Calculated properties

Compound; Space group; System; Theory; Result
La2Hf2O5Te2; #139; T = 300 K; r2SCAN+rVV10; "a-axis lattice thermal conductivity 9.6 W/m-K; b-direction phonon thermal conductivity k_ph 9.6 W/m-K; lattice thermal conductivity along the c axis 2.4 W/m-K"
Zr2Pd2GaBi; I-42d; at 300 K; DFT-r2SCAN; "a-axis lattice thermal conductivity 7.3 W/m-K; b-direction phonon thermal conductivity k_ph 7.3 W/m-K; lattice thermal conductivity along the c axis 7.2 W/m-K"
DyAl3(BO3)4; #155; T = 600 K; DFT-r2SCAN; "a-axis lattice thermal conductivity 5.3 W/m-K; b-direction phonon thermal conductivity k_ph 5.3 W/m-K; lattice thermal conductivity along the c axis 5.1 W/m-K"
Li16Nb2ON8; R-3; at 600 K; DFT-r2SCAN; "a-axis lattice thermal conductivity 3.1 W/m-K; b-direction phonon thermal conductivity k_ph 3.1 W/m-K; lattice thermal conductivity along the c axis 3.0 W/m-K"
Cs2PtF6; P-3m1; at 300 K; DFT-r2SCAN; "phonon thermal conductivity 0.87 W/m-K; monoisotopic lattice thermal conductivity 0.87 W/m-K; κ_L at 100 nm grain size 0.79 W/m-K; lattice thermal diffusivity α_L 0.45 mm²/s; C_V 1.92 MJ/(m³ K); heat-capacity-weighted phonon–phonon linewidth in per cent of frequency 7.8"
FePdPt2O6; #65; T = 300 K; r2SCAN+U; "a-axis lattice thermal conductivity 29 W/m-K; b-direction phonon thermal conductivity k_ph 22 W/m-K; lattice thermal conductivity along the c axis 46 W/m-K"
Mg4Te3Se; #115; T = 300 K; r2SCAN+rVV10; "a-axis lattice thermal conductivity 11 W/m-K; b-direction phonon thermal conductivity k_ph 11 W/m-K; lattice thermal conductivity along the c axis 8.7 W/m-K"
Gd2ZnTiO6; #14; T = 600 K; DFT-r2SCAN; "a-axis lattice thermal conductivity 2.1 W/m-K; b-direction phonon thermal conductivity k_ph 1.9 W/m-K; lattice thermal conductivity along the c axis 2.1 W/m-K"
post-perovskite CaPtO3; -; T = 600 K; DFT-r2SCAN; "a-axis lattice thermal conductivity 21 W/m-K; b-direction phonon thermal conductivity k_ph 5.5 W/m-K; lattice thermal conductivity along the c axis 10 W/m-K"
ThNI; #129; T = 600 K; r2SCAN+rVV10; "phonon thermal conductivity 4.0 W/m-K; monoisotopic lattice thermal conductivity 4.0 W/m-K; κ_L at 100 nm grain size 3.3 W/m-K; lattice thermal diffusivity α_L 2.6 mm²/s; C_V 1.53 MJ/(m³ K); heat-capacity-weighted phonon–phonon linewidth in per cent of frequency 1.9"
NaCl-type MgSe; -; T = 300 K; DFT-r2SCAN; "phonon thermal conductivity 11 W/m-K; monoisotopic lattice thermal conductivity 11 W/m-K; κ_L at 100 nm grain size 5.2 W/m-K; lattice thermal diffusivity α_L 5.6 mm²/s; C_V 1.91 MJ/(m³ K); heat-capacity-weighted phonon–phonon linewidth in per cent of frequency 3.2"
MnS2; #164; T = 600 K; r2SCAN+rVV10; "a-axis lattice thermal conductivity 25 W/m-K; b-direction phonon thermal conductivity k_ph 25 W/m-K; lattice thermal conductivity along the c axis 1.5 W/m-K"
orthorhombic V2O5; #59; T = 600 K; r2SCAN+rVV10; "a-axis lattice thermal conductivity 5.5 W/m-K; b-direction phonon thermal conductivity k_ph 3.4 W/m-K; lattice thermal conductivity along the c axis 2.0 W/m-K"
Zr3O3N2; #63; T = 600 K; DFT-r2SCAN; "phonon thermal conductivity 7.1 W/m-K; monoisotopic lattice thermal conductivity 7.1 W/m-K; κ_L at 100 nm grain size 4.9 W/m-K; lattice thermal diffusivity α_L 2.7 mm²/s; C_V 2.66 MJ/(m³ K); heat-capacity-weighted phonon–phonon linewidth in per cent of frequency 4.1"
AgZnGaS3; #8; T = 600 K; DFT-r2SCAN; "phonon thermal conductivity 1.3 W/m-K; monoisotopic lattice thermal conductivity 1.3 W/m-K; κ_L at 100 nm grain size 0.93 W/m-K; lattice thermal diffusivity α_L 0.67 mm²/s; C_V 1.94 MJ/(m³ K); heat-capacity-weighted phonon–phonon linewidth in per cent of frequency 6.7"
Ag2CdGeS4; #121; T = 300 K; DFT-r2SCAN; "phonon thermal conductivity 0.64 W/m-K; monoisotopic lattice thermal conductivity 0.65 W/m-K; κ_L at 100 nm grain size 0.55 W/m-K; lattice thermal diffusivity α_L 0.39 mm²/s; C_V 1.66 MJ/(m³ K); heat-capacity-weighted phonon–phonon linewidth in per cent of frequency 5.6"